DFT results

crystal	case	method	remark	result
a-In–Ga–Zn–O with cation ratio In:Ga:Zn = 3:1:1	14 Ga atoms, defect-free, melt-quenched sample 5	r2SCAN	such values missed their lab check; a learned potential made the glass	mean absolute ⁷¹Ga NQCC (C_Q) over all Ga nuclei 16.3 MHz; average absolute nuclear quadrupole coupling constant (C_Q) of ⁷¹Ga for the 9 sites with 4-fold oxygen coordination 18.8 MHz; average absolute nuclear quadrupole coupling constant (C_Q) of ⁷¹Ga for the 4 sites with 5-fold oxygen coordination 12.8 MHz
a-In–Ga–Zn–O with cation ratio In:Ga:Zn = 1:1:4	12 Ga atoms, defect-free, melt-quenched sample 6	r2SCAN	such values missed their lab check; a learned potential made the glass	mean absolute ⁷¹Ga NQCC (C_Q) over all Ga nuclei 14.4 MHz; average absolute nuclear quadrupole coupling constant (C_Q) of ⁷¹Ga for the 9 sites with 4-fold oxygen coordination 14.7 MHz; average absolute nuclear quadrupole coupling constant (C_Q) of ⁷¹Ga for the 3 sites with 5-fold oxygen coordination 13.8 MHz